Simulation summary

orthorhombic Pt2PdGa [Fmmm] was studied in r²SCAN, where its ΔE_f equals -0.49 eV/atom.
Within r²SCAN, monoclinic Sb2Te2Se [P21/m] is found to have a ΔE_f of -0.11 eV/atom.